r²SCAN+rVV10 predicts that an unsupported 6-cation-layer (001) slab cleaved from ferroelectric o-Hf0.5Zr0.5O2 (Pca21) (polar axis c, Hf and Zr in alternate planes, at +1.5% biaxial strain, bare, faces named by its polarization as cut) (remark: not checked against measurements; the film left that phase as it relaxed, and what it became depends on the search) has a mean M–(μ_3-O) bond distance on the face with negative bound charge of 2.05 angstrom and an average partial charge (Bader) of O with cation coordination number 3 at the negative polar surface of -1.28 e.